compound, case, theory, remark, result
N on O's site with added H near the interface of amorphous Al2O3 on amorphous InGaZnO4, 2.5 Å into the amorphous InGaZnO4 from interface 1, DFT-r2SCAN, one site in one model; one charge is only metastable; the glass itself may hold the carrier; the passivant doesn't stay bonded at the defect; includes a wider rearrangement of the stack; an unsure charge correction; the same calculation in HSE06 missed its lab check, "ε(+5/+4) − E_VBM, a-InGaZnO₄ 1.91 eV"
defect complex of an oxygen vacancy and an added sulfur atom near the a-SiO₂/a-InGaZnO₄ heterointerface, 0.3 Å into the a-SiO₂ from interface 1, HISS, one site in one model; the passivant doesn't stay bonded at the defect; includes a wider rearrangement of the stack; an unsure charge correction; its depth differs with its charge; the same calculation in HSE06 missed its lab check, "ε(+6/+5) − E_VBM, a-InGaZnO₄ 0.17 eV; ε(+5/+4) − E_VBM, a-InGaZnO₄ 0.76 eV"
"C substituting for O, with H added, near the a-HfO₂/a-InGaZnO₄ interface", 6.7 Å into the a-InGaZnO₄ from interface 1, DFT-r2SCAN, one site in one model; one charge is only metastable; the glass itself may hold the carrier; the passivant doesn't stay bonded at the defect; a nearby site is lower; a lower state of another sort isn't counted; includes a wider rearrangement of the stack; an unsure charge correction; the same calculation in HSE06 missed its lab check, "ε(+7/+5) − E_VBM, a-InGaZnO₄ 1.89 eV; ε(+7/-1) − E_VBM, a-InGaZnO₄ 1.66 eV"